Simulation summary

According to PBEsol, a kink in the A step (close-packed, with a square microfacet) on the (111) surface of copper (Cu) (Fm-3m) (from the unreconstructed (659) vicinal surface, kink spacing 8.8 Å, terrace width 8.3 Å) has a lowering of the kink energy by relaxation of 8 meV and a number of missing neighbours per kink (within 3.03 Å, beyond the straight step's) of 1.